| formula | space group | system | method | result |
|---|---|---|---|---|
| Ta2BP(11-20) surface | R-3m | thickness t = 8.3 Å | PBEsol | avg. NN distance r_NN 2.269 Å; z_max − z_min of the slab's atomic positions 7.255 Å; shortest nearest-neighbor distance 2.155 Å |
| Zr2HfN3 | P21/m | neutral zirconium-on-hafnium antisite defect, supercell size: 24 atoms | PBEsol | average nearest-neighbor outward relaxation at the defect site 0.034 Å; largest host-atom relaxation distance 0.043 Å |